Compound	Symmetry	Case	Method	Result
Cu2InGaSe2Te2	C2	-	r2SCAN+rVV10	calculated minimum direct band gap 0.353 eV
Ni2CuIn	P4/mmm	-	PBEsol	resistivity ρ at 300 K 7 μΩ·cm
AlYN$_2$	P3m1, no. 156	uniaxial strain ε = -3% along [1$\bar{1}$00]	LDA	strain energy 5.090 meV/atom; uniaxial stress (tension positive) -3.873 GPa
BiTaNa$_2$O$_6$	R3, no. 146	at 2 GPa	r2SCAN	mean high-frequency relative permittivity 5.017; n$_{avg}$ (long-wavelength limit, mean over directions) 2.240; refractive index difference n$_e$ − n$_o$ 0.024